Simulation summary

ordered KTa0.5Nb0.5O3 (space group I4mm, No. 107) was studied in RPA@r2SCAN (remark: doubtful: it includes the strain energy of another functional's geometry), where its ΔE_mix vs. P4mm KNbO3 and P4mm KTaO3 equals 0.216 meV per atom.